First-principles data

Within r²SCAN+D3(BJ)-ATM, Pt_Pd in Ba4PdAg3 (space group Pmm2, no. 25) (1 of 4 replaced) is found to have a substitution energy of -0.6 eV.